Formula & Space group & Case & Theory & Remark & Result \\
\hline
Y$_{2}$CuAl$_{3}$ & No. 156 & (11$\bar{2}$0) surface, film 6.6 angstroms in thickness & BEEF-vdW & doubtful: it includes the strain energy of another functional's geometry & surface energy 1.33 J/m² \\
TiNbCN & No. 12 & (001) surface, film 15.5 angstroms in thickness & DFT (r2SCAN) & - & surface energy 1.86 J/m² \\
Mn$_{4}$ZnN$_{3}$ & No. 194 & Cd$_\text{Zn}$, 25% Cd substitution & HISS & - & net spin moment of the cell 65.16 μB; largest spin moment on one atom 4.026 μB \\
Sr$_{4}$Zr$_{4}$O$_{11}$ & No. 1 & neutral Va$_\text{Zr}$ (site 3 of 4), vs. pure elements, 38 atoms/cell & r2SCAN+D3(BJ) & doubtful: it includes the strain energy of another functional's geometry & formation energy 1.88 eV \\
Ti$_{4}$C$_{2}$GeSn & No. 187 & (11$\bar{2}$0) surface, film 6.2 angstroms in thickness & r2SCAN+rVV10 & - & density of states within about 0.2 eV of the Fermi level 0.689 states/eV per atom \\
ZrNiAuAl & No. 164 & (10$\bar{1}$0) surface, film 14.7 angstroms in thickness & r2SCAN+rVV10 & - & surface energy 2.42 J/m² \\
Ni6GeTe2 & I4mm & - & HSEsol & - & density of states within about 0.2 eV of the Fermi level 0.413 states/eV per atom \\
Sn$_{3}$Ge$_{2}$S$_{2}$Se$_{8}$ & No. 8 & two-dimensional (2D) nanosheet, 1L & r2SCAN+rVV10 & - & theoretical smallest direct gap 0.654 eV \\
CaV$_{2}$O$_{5}$ & No. 59 & In$_\text{V}$, substitution level 1/8 & r2SCAN+rVV10 & not the ground state & net spin moment of the cell 6 μB; largest spin moment on one atom 0.775 μB \\
InCrO2 & R-3m & - & DFT (r2SCAN) & - & lattice constant a 3.000 Å; lattice constant c 19.50 Å; density 6.519 g/cm³; mean distance to the nearest neighbour 2.062 Å; shortest distance between two atoms 1.999 Å \\
IrPd$_{3}$Ge$_{2}$Si$_{2}$ & No. 6 & As$_\text{Ge}$ (site 2 of 2), 12.5% As substitution & DFT-PBEsol & - & density of states within about 0.4 eV of the Fermi level 0.267 states/eV per atom \\
SnGe2SiTe8 & P-4 & - & DFT-PBEsol & - & volume 33.2 Å³ per atom \\